Calculated properties

With SevenNet-0 (machine-learned potential), we obtain for Fe2CoPtB2 in Cm a frequency of the lowest Γ-point optical mode (negative values denote imaginary frequencies) of 90.29 1/cm.
Calculations on LiHgCl3 in Pm-3m with PET-MAD-S 1.6 (machine-learned potential) yield an E_form of -0.95 eV per atom.
With PBEsol, we obtain for Ba₂AlNbO₆ (barium aluminum niobate) in Fm-3m, no. 225 an E_form of -3.06 eV per atom.
Calculations on SnSi₃ in P-4m2, no. 115 with LDA (remark: without LO-TO splitting) yield a highest-frequency Γ mode without LO–TO splitting of 465 1/cm.
Calculations on ZrTi3O8 in P-4m2 (-1.5% uniaxial strain along [001]) with PET-MAD-S 1.6 (machine-learned potential) yield a cell volume per atom of 12.0 Å³ per atom.
Calculations on ZrTiN₂ in P4/mmm, no. 123 (at 6 GPa) with PBEsol yield an electronic DOS in a window of about ±0.2 eV centered on the Fermi energy of 0.400 states/eV per atom and a mean Fermi speed of 7.487 10⁵ m/s.
Calculations on Ga2PAs in P3m1 with PBEsol yield a frequency of the lowest Γ-point optical mode (negative values denote imaginary frequencies) of 63.71 1/cm.
With PBEsol, we obtain for BaBeTe2 in P3m1 a cell parameter a of 4.370 Å, a unit-cell edge length c of 8.489 Å, a ρ of 4.749 g/cm3 and an average nearest-neighbor distance ⟨d_NN⟩ of 2.663 Å.